polar o-HfO₂ (Pca21) with 12.5% Al on the cation sublattice in adjacent-site clusters and 3.12% compensating vacancies on the O sublattice (no applied stress or strain, modeled with a Hf₂₈Al₄O₆₂ cell) was studied in DFT (PBEsol) (remark: not checked against measurements), where its lattice constant a equals 5.227 Å, its lattice constant b equals 4.975 Å and its lattice constant c equals 5.022 Å. Within DFT (r2SCAN), rock salt-type AlN:Ca,Ge (12.5% Ca, 12.5% Ge, relative to all cations) (fully relaxed, single Al₃₆Ca₆Ge₆N₄₈ SQS) (remark: not checked against measurements) is found to have a lattice constant a of 4.177 Å. Within DFT (PBEsol), polar o-Hf₀.₅Zr₀.₅O₂ with 6.25% of the cations replaced by C (fully relaxed, single Hf₁₅Zr₁₅C₂O₆₄ SQS) (remark: not checked against measurements) is found to have a lattice constant a of 5.238 Å, a lattice constant b of 5.045 Å and a lattice constant c of 5.057 Å. Within DFT (PBEsol), rock salt Al0.83Sc0.17N with compensating vacancies on 2.08% of the cation sites and compensating vacancies on 2.08% of the N sites (fully relaxed, single Al₃₉Sc₈N₄₇ SQS) is found to have a lattice constant a of 4.139 Å. polar Pca2₁ orthorhombic HfO₂ ((111) epitaxial film, in-plane biaxial strain 0%) was studied in DFT (PBEsol) (remark: not checked against measurements), where its lattice constant a equals 5.229 Å, its lattice constant b equals 5.018 Å and its lattice constant c equals 5.041 Å. Within DFT (r2SCAN), layered hexagonal (held flat) GaN (clamped to the wurtzite phase's (0001) plane at 0% biaxial strain) (remark: not checked against measurements) is found to have a lattice constant a of 3.184 Å and a lattice constant c of 5.118 Å. Within DFT (r2SCAN), oxygen-deficient ferroelectric o-phase Hf₀.₅Zr₀.₅O₂ (Pca2_1), uncompensated, O-site vacancy fraction 1.56% ((001) film, +2% epitaxial strain, one Hf₁₆Zr₁₆O₆₃ SQS supercell) (remark: not checked against measurements) is found to have a lattice constant a of 5.369 Å, a lattice constant b of 5.153 Å and a lattice constant c of 5.014 Å. rock salt-type AlN:B (8.33% of cations) (fully relaxed, single Al₄₄B₄N₄₈ SQS) was studied in r2SCAN+rVV10 (remark: not checked against measurements), where its lattice constant a equals 4.042 Å.